Calculated properties

Q: What does r²SCAN give for amorphous Si78N22 at 2.442 g/cm³ (remark: a learned potential made the glass)?
A: The static dielectric constant is 14.3.